Computed values

Task: estimate the ωB97M-V without VV10//ωB97X-D3(BJ) result for gaseous SnMe3Et (name: ethyltrimethyltin).
Answer: net dipole moment 0.14 D

Task: estimate the rev-vdW-DF2 result for gaseous Zr(C5Me5)(iPr-famd)Cl2 (from the crystal with space group P212121, 4 formula units per primitive cell, an ordered model of a disordered crystal).
Answer: permanent electric dipole moment (μ) 4.83 D, mean distance between bonded zirconium and chlorine atoms 2.423 Å, mean distance between bonded zirconium and nitrogen atoms 2.249 Å and mean distance between bonded zirconium and carbon atoms 2.512 Å

Q: What does ωB97M-V without VV10//ωB97X-D3(BJ) give for gaseous ZrCpCl (name: chloro(cyclopentadienyl)zirconium)?
A: The net dipole moment is 3.52 D.

Q: What does ωB97M-V without VV10//ωB97X-D3(BJ) give for gaseous Ir(acac)(chd) (name: (acetylacetonato)(1,3-cyclohexadiene)iridium)?
A: The net dipole moment is 1.58 D.

Task: estimate the ωB97M-V without VV10//ωB97X-D3(BJ) result for gaseous Rh(CO)(NH3) (name: ammine(carbonyl)rhodium).
Answer: net dipole moment 6.20 D

Q: What does ωB97M-V without VV10//ωB97X-D3(BJ) give for gaseous BCl(NH3) (name: amminechloroboron)?
A: The net dipole moment is 5.78 D.

Task: estimate the scalar-relativistic r²SCAN result for the Co + Rh system (two neutral atoms in free space) (lowest electronic state found, positive if the Rh end is positive).
Answer: dipole moment at a separation of 0.3 Å -0.27 D, dipole moment at a separation of 0.35 Å 1.94 D, dipole moment at a separation of 0.4 Å 2.14 D, dipole moment at a separation of 0.45 Å 2.42 D, dipole moment at a separation of 0.5 Å 3.72 D and dipole moment at a separation of 0.6 Å 0.97 D

Task: estimate the PBE0-D3(BJ) result for gaseous Ti(OMe)4(NHMe2).
Answer: permanent electric dipole moment 1.22 D, E_HOMO -7.15 eV, calculated HOMO–LUMO gap 6.39 eV, zero-point vibrational correction 688.2 kJ/mol, standard molar entropy at 298 K 613 J/(mol K) and harmonic wavenumber of the strongest infrared band 1149 1/cm

Q: What does PBE0-D3(BJ) give for gaseous Nb(NEtMe)5?
A: The permanent electric dipole moment is 0.68 D, the E_HOMO is -5.42 eV, the calculated HOMO–LUMO gap is 4.76 eV, the zero-point vibrational correction is 1452.6 kJ/mol, the standard molar entropy at 298 K is 783 J/(mol K) and the harmonic wavenumber of the strongest infrared band is 1020 1/cm.

Task: estimate the PBE0-D3(BJ) result for gaseous BMe3(NH3).
Answer: permanent electric dipole moment 4.52 D, E_HOMO -7.39 eV, calculated HOMO–LUMO gap 6.64 eV, zero-point vibrational correction 406.2 kJ/mol, standard molar entropy at 298 K 341 J/(mol K) and harmonic wavenumber of the strongest infrared band 3055 1/cm

Task: estimate the PBE0-D3(BJ) result for gaseous [GaH2(OtBu)]2.
Answer: permanent electric dipole moment 0.03 D, E_HOMO -7.26 eV, calculated HOMO–LUMO gap 6.96 eV, zero-point vibrational correction 739.8 kJ/mol, standard molar entropy at 298 K 548 J/(mol K) and harmonic wavenumber of the strongest infrared band 700 1/cm

Task: estimate the PBE0-D3(BJ) result for gaseous V(NtBu)Me3.
Answer: permanent electric dipole moment 0.79 D, E_HOMO -7.25 eV, calculated HOMO–LUMO gap 5.87 eV, zero-point vibrational correction 605.0 kJ/mol, standard molar entropy at 298 K 511 J/(mol K) and harmonic wavenumber of the strongest infrared band 1349 1/cm

Task: estimate the scalar-relativistic r²SCAN result for the Ne + Lu system (two neutral atoms in free space) (lowest electronic state found, positive if the Lu end is positive).
Answer: dipole moment at a separation of 0.6 Å 1.22 D, dipole moment at a separation of 0.7 Å -4.44 D, dipole moment at a separation of 0.8 Å -2.98 D, dipole moment at a separation of 0.9 Å -2.77 D, dipole moment at a separation of 1 Å -2.51 D and dipole moment at a separation of 1.1 Å -2.00 D

Task: estimate the ωB97M-V without VV10//ωB97X-D3(BJ) result for gaseous W(NH2)2 (name: diamidotungsten) (remark: a ground state's spin is unsure).
Answer: net dipole moment 1.13 D

Task: estimate the scalar-relativistic r²SCAN result for the H + Ru system (two neutral atoms in free space) (lowest electronic state found, positive if the Ru end is positive).
Answer: dipole moment at a separation of 0.25 Å 0.37 D, dipole moment at a separation of 0.3 Å 0.26 D, dipole moment at a separation of 0.35 Å 0.31 D, dipole moment at a separation of 0.4 Å 0.35 D, dipole moment at a separation of 0.45 Å 0.39 D and dipole moment at a separation of 0.5 Å 0.43 D

Q: What does ωB97M-V without VV10//ωB97X-D3(BJ) give for gaseous Mo(CO)3(PH3) (name: tricarbonyl(phosphine)molybdenum)?
A: The net dipole moment is 6.10 D.

Q: What does PBE0-D3(BJ) give for gaseous Fe(Me-amd)2 (Me-amd: N,N'-dimethylacetamidinato) (remark: a ground state's spin is unsure)?
A: The permanent electric dipole moment is 0.01 D, the E_HOMO is -4.98 eV, the calculated HOMO–LUMO gap is 4.74 eV, the zero-point vibrational correction is 685.6 kJ/mol, the standard molar entropy at 298 K is 597 J/(mol K) and the harmonic wavenumber of the strongest infrared band is 1587 1/cm.

Task: estimate the ωB97M-V without VV10//ωB97X-D3(BJ) result for gaseous Rh(dmae) (name: (2-dimethylaminoethoxo)rhodium) (remark: a ground state's spin is unsure; spin-contaminated).
Answer: net dipole moment 4.47 D

Q: What does ωB97M-V without VV10//ωB97X-D3(BJ) give for gaseous SiCl(OMe)3 (name: chlorotrimethoxysilane)?
A: The net dipole moment is 0.02 D.

Task: estimate the PBE0-D3(BJ) result for gaseous GeCpMe3.
Answer: permanent electric dipole moment 1.36 D, E_HOMO -6.15 eV, calculated HOMO–LUMO gap 5.80 eV, zero-point vibrational correction 507.4 kJ/mol, standard molar entropy at 298 K 452 J/(mol K) and harmonic wavenumber of the strongest infrared band 836 1/cm

Q: What does PBE0-D3(BJ) give for gaseous Cu(acac)2 (acac: acetylacetonato)?
A: The permanent electric dipole moment is 0.00 D, the E_HOMO is -6.42 eV, the calculated HOMO–LUMO gap is 4.83 eV, the zero-point vibrational correction is 594.1 kJ/mol, the standard molar entropy at 298 K is 558 J/(mol K) and the harmonic wavenumber of the strongest infrared band is 1648 1/cm.

Q: What does ωB97M-V without VV10//ωB97X-D3(BJ) give for gaseous SnClI (name: chloroiodotin)?
A: The net dipole moment is 2.81 D.

Task: estimate the scalar-relativistic r²SCAN result for the Ar + Ga system (two neutral atoms in free space) (lowest electronic state found, positive if the Ga end is positive).
Answer: dipole moment at a separation of 1.8 Å -4.21 D, dipole moment at a separation of 2 Å -3.44 D, dipole moment at a separation of 2.2 Å -2.67 D, dipole moment at a separation of 2.4 Å -2.00 D, dipole moment at a separation of 2.6 Å -1.45 D and dipole moment at a separation of 2.8 Å -1.02 D

Task: estimate the scalar-relativistic r²SCAN result for the B + Cs system (two neutral atoms in free space) (lowest electronic state found, positive if the Cs end is positive).
Answer: dipole moment at a separation of 0.2 Å -3.28 D, dipole moment at a separation of 0.25 Å -3.22 D, dipole moment at a separation of 0.3 Å -3.73 D, dipole moment at a separation of 0.35 Å 2.57 D, dipole moment at a separation of 0.4 Å 2.30 D and dipole moment at a separation of 0.5 Å 3.68 D

Task: estimate the scalar-relativistic r²SCAN result for an isolated pair of neutral Mg and Hg atoms (lowest electronic state found, positive if the Hg end is positive).
Answer: dipole moment at a separation of 0.6 Å -0.13 D, dipole moment at a separation of 0.7 Å 0.79 D, dipole moment at a separation of 0.8 Å 2.19 D, dipole moment at a separation of 0.9 Å 0.04 D, dipole moment at a separation of 1 Å 0.18 D and dipole moment at a separation of 1.1 Å -1.00 D

Task: estimate the PBE0-D3(BJ) result for gaseous Ge(NH2)2(NMe2)2.
Answer: permanent electric dipole moment 0.15 D, E_HOMO -5.99 eV, calculated HOMO–LUMO gap 5.63 eV, zero-point vibrational correction 570.0 kJ/mol, standard molar entropy at 298 K 480 J/(mol K) and harmonic wavenumber of the strongest infrared band 2958 1/cm

Q: What does PBE0-D3(BJ) give for gaseous InF3(PMe3)?
A: The permanent electric dipole moment is 9.28 D, the E_HOMO is -8.53 eV, the calculated HOMO–LUMO gap is 7.38 eV, the zero-point vibrational correction is 313.5 kJ/mol, the standard molar entropy at 298 K is 491 J/(mol K) and the harmonic wavenumber of the strongest infrared band is 576 1/cm.

Q: What does ωB97M-V without VV10//ωB97X-D3(BJ) give for gaseous MoO2(acac)2 (name: bis(acetylacetonato)dioxomolybdenum)?
A: The net dipole moment is 6.89 D.

Q: What does PBE0-D3(BJ) give for gaseous PH2(OSiMe3)?
A: The permanent electric dipole moment is 1.92 D, the E_HOMO is -7.07 eV, the calculated HOMO–LUMO gap is 6.69 eV, the zero-point vibrational correction is 349.4 kJ/mol, the standard molar entropy at 298 K is 416 J/(mol K) and the harmonic wavenumber of the strongest infrared band is 963 1/cm.

Q: What does ωB97M-V without VV10//ωB97X-D3(BJ) give for gaseous GaMe2(SMe) (name: (methanethiolato)dimethylgallium)?
A: The net dipole moment is 1.80 D.

Task: estimate the PBE0-D3(BJ) result for gaseous LaCl2(NCO).
Answer: permanent electric dipole moment 2.99 D, E_HOMO -8.49 eV, calculated HOMO–LUMO gap 5.98 eV, zero-point vibrational correction 37.8 kJ/mol, standard molar entropy at 298 K 403 J/(mol K) and harmonic wavenumber of the strongest infrared band 2313 1/cm

Q: What does PBE0-D3(BJ) give for gaseous TiCl3(OH)?
A: The permanent electric dipole moment is 2.44 D, the E_HOMO is -9.28 eV, the calculated HOMO–LUMO gap is 6.05 eV, the zero-point vibrational correction is 43.7 kJ/mol, the standard molar entropy at 298 K is 380 J/(mol K) and the harmonic wavenumber of the strongest infrared band is 3937 1/cm.